At the transition-state theory on optB88-vdW//r2SCAN+rVV10 (no better than guessing on published processes) level, the initial uptake of MoCl5 after the inhibitor pyridine (100 Pa; a layer with a one-molecule gap in each cell wherever it stays) on uncovered Mo(110) vs. NH2/NH-terminated amorphous Si3N4 (4.3 and 4.3 per nm² respectively) (precursor at 10 Pa) (remark: r2SCAN+rVV10 missed its lab check on sticking probabilities; first steps on ideal surfaces, not a film's selectivity; one patch of a glass that a learned potential made; the limits are for a further step that takes 1 s or no time; the slab has a lower form; this approach missed its lab check on selectivity; uptake on Mo(110) may be too high; uptake on Si3N4 may be too high) shows a lower limit of log10 r_uptake(Mo(110)) − log10 r_uptake(Si3N4) at 550 °C of -2.2 and an upper bound of log_10(r_Mo(110)/r_Si3N4), r = uptake rate, at 550 °C of 0.4.